Calculated properties

- orthorhombic lithium digermanate (Li2Ge2O5) [Ccc2]: r²SCAN+rVV10 bulk modulus 72 GPa